First-principles data

monoclinic O8 Si2 V3 (space group P2$_{1}$/c, No. 14) / HSE06 hybrid DFT / formation enthalpy -2.8 eV per atom
cubic Ag1 O3 Re1 (space group F$\bar{4}$3m, No. 216) / r2SCAN meta-GGA / formation enthalpy -1.2 eV per atom
tetragonal Ca3 Mg2 O3 Ru1 (space group P4/mmm, No. 123) / r²SCAN+rVV10 / formation enthalpy -2.1 eV per atom
orthorhombic Gd1 Sc23 Se24 Te12 (space group Pmm2, No. 25) / r²SCAN+rVV10 / formation enthalpy -1.8 eV per atom
Ba2Sr3O(O2)4 (space group P1) / r2SCAN meta-GGA / formation enthalpy -2.2 eV per atom
Ni2GeSi3 (space group R3m) / r2SCAN meta-GGA / formation enthalpy -0.3 eV per atom
trigonal Bi1 Na2 Te2 Y2 (space group P$\bar{3}$m1, No. 164) / r²SCAN+rVV10 / formation enthalpy -1.1 eV per atom
Nb5WOs2 (space group R-3m) / r2SCAN meta-GGA / formation enthalpy -0.3 eV per atom